rhombohedral MgLa₂CoO₆ [R3̄, no. 148], -0.8% axial strain in the [0001] direction by SOGGA11 -> average DOS within approximately ±0.2 eV of the Fermi level 0.591 states/eV per atom, spin polarisation in the vicinity of the Fermi level -99.76 %, largest local magnetic moment (spin contribution) 0.745 μB, strain energy 0.661 meV/atom, tension-positive uniaxial stress -1.675 GPa
rhombohedral SiGe₈C [R3m, no. 160] by GFN1-xTB (tight binding) (remark: doubtful: the k-mesh, or the interpolation on it, may be too coarse) -> average DOS within approximately ±0.2 eV of the Fermi level 0.112 states/eV per atom
orthorhombic ordered Ta₀.₅Nb₀.₅MnCr [Imm2, no. 44] by GGA-PBEsol -> average DOS within approximately ±0.2 eV of the Fermi level 1.379 states/eV per atom, spin polarisation in the vicinity of the Fermi level 11.02 %, largest local magnetic moment (spin contribution) 0.733 μB
rhombohedral Fe₅Co₂Ni [R3m, no. 160], +3.6% biaxial strain parallel to (0001) by GGA-PBEsol -> average DOS within approximately ±0.2 eV of the Fermi level 1.085 states/eV per atom, spin polarisation in the vicinity of the Fermi level -66.40 %, largest local magnetic moment (spin contribution) 2.690 μB, strain energy 37.63 meV/atom, avg. in-plane stress (+ = tension) 14.16 GPa
tetragonal NiIrCu₆ [P4/mmm, no. 123], +1% biaxial strain parallel to (001) by WC -> average DOS within approximately ±0.2 eV of the Fermi level 0.712 states/eV per atom
tetragonal TiVSi [P4/nmm, no. 129] by GGA-PBEsol -> average DOS within approximately ±0.2 eV of the Fermi level 0.516 states/eV per atom
TiNb2Pt4Al [R-3m] by MS-PBEl -> average DOS within approximately ±0.2 eV of the Fermi level 0.752 states/eV per atom
monoclinic Fe₂Pd₃Ni₃ [Pm, no. 6], +0.75% biaxial strain parallel to (001) by GGA-PBEsol -> average DOS within approximately ±0.2 eV of the Fermi level 1.058 states/eV per atom, spin polarisation in the vicinity of the Fermi level -64.82 %, largest local magnetic moment (spin contribution) 2.771 μB, strain energy 1.556 meV/atom, avg. in-plane stress (+ = tension) 2.741 GPa